DFT results

When the (100) orthorhombic ordered Cd0.5Hg0.5S surface (space group Pca21, no. 29) (3.6 Å thick layer) is calculated with HSE06@PBE, the electron affinity χ is 3.91 eV.

We ran HSE06@PBE on the (010) monoclinic Al2GeSiO7 surface (space group Cm, no. 8) (3.9 Å thick layer) and found that its electron affinity χ is 4.14 eV.